Within PBE+D3, the point defect S$_{N}$ (next to 1 Ge and 3 Si) in GeSi$_{2}$N$_{4}$ in Imma (substituted fraction x = 1/16) (remark: doubtful: it includes the strain energy of another functional's geometry) is found to have a substitutional energy of 3.35 eV.
The point defect Sn$_{Ti}$ (next to 1 C and 5 N) in Hf$_{3}$Ti$_{3}$C$_{2}$N$_{4}$ in Cm (substituted fraction x = 1/9) was studied in DFT-PBEsol, where its substitutional energy equals 5.95 eV.
Within DFT-PBEsol, the point defect N$_{O}$ (site 3 of 4) in orthorhombic LaTaO$_{4}$ (substituted fraction x = 1/16) (remark: doubtful: it includes the strain energy of another functional's geometry) is found to have a substitutional energy of 5.61 eV.
Within revPBE, the point defect Pt$_{Ru}$ in TaRu$_{2}$Al in P4/mmm (substituted fraction x = 1/16) (remark: doubtful: it includes the strain energy of another functional's geometry) is found to have a substitutional energy of 0.43 eV.
Within DFT-PBE, Sb substituting for As (next to 4 Ga) in InGa2AlAs4 in R3m (1 in 16) is found to have a substitutional energy of 0.49 eV.
Se substituting for Cl in rock-salt CsCl in Fm-3m (1 in 16) was studied in PW91 (remark: doubtful: it includes the strain energy of another functional's geometry), where its substitutional energy equals 3.29 eV.
The point defect S$_{N}$ (site 3 of 4) in Sc$_{5}$InN$_{6}$ in P2/m (substituted fraction x = 1/12) was studied in DFT-PBEsol (remark: doubtful: it includes the strain energy of another functional's geometry), where its substitutional energy equals 1.19 eV.
Sb substituting for Se (site 2 of 4) in MoWSe4 in P-3m1 (1 in 24) was studied in DFT-PBE (remark: doubtful: it includes the strain energy of another functional's geometry), where its substitutional energy equals 2.20 eV.
The point defect N$_{O}$ (site 2 of 2) in LiO in P$\bar{6}$2m (substituted fraction x = 1/18) was studied in DFT-PBEsol, where its substitutional energy equals 3.31 eV.
The point defect Bi$_{Sn}$ in SnWTe$_{4}$ in P$\bar{6}$m2 (substituted fraction x = 1/4) was studied in rev-vdW-DF2, where its substitutional energy equals 0.21 eV.
Within MACE-MPA-0 (machine-learned potential), the point defect Ga$_{B}$ in Th$_{3}$B$_{2}$C$_{3}$ in P2/m (substituted fraction x = 1/8) is found to have a substitutional energy of 0.66 eV.
Within DFT-PBE, the point defect Ru$_{Ta}$ (site 1 of 2) in TaNbC$_{2}$ in P$\bar{6}$m2 (substituted fraction x = 1/9) is found to have a substitutional energy of 2.35 eV.
The point defect Ag$_{Pt}$ in PtNiSi$_{2}$ in P4mm (substituted fraction x = 1/8) was studied in DFT (r2SCAN), where its substitutional energy equals 2.59 eV.
The point defect P$_{Te}$ (site 1 of 6) in a sheet of BiSb$_{3}$Te$_{6}$ (substituted fraction x = 1/12) was studied in PET-OMat-S (machine-learned potential), where its substitutional energy equals 1.14 eV.
The point defect S$_{Br}$ in AuBr in Fddd (doped at 1 in 16, biaxially strained by +2% in the (110) plane) was studied in PET-OMat-S (machine-learned potential), where its substitutional energy equals 0.96 eV.
Au substituting for Mg in akimotoite (MgSiO3) in R-3 (1 in 14) was studied in MACE-MPA-0 (machine-learned potential), where its substitutional energy equals 7.68 eV.